DFT results

1. ordered ScTa0.5Nb0.5O4 (Immm, #71), N dopant on an O site (NO) (next to 2 Sc and 1 Ta), 4.17% N doping: DFT (r2SCAN) (remark: doubtful: a reported test of magnetic order or of stability may not show what is said of it) average bond length at the dopant site (3 nearest neighbors) 2.096 Å
2. BaAg3In, (100) film, film thickness ~8 Å: DFT (PBEsol) density of states within about 0.2 eV of the Fermi energy 0.597 states/eV per atom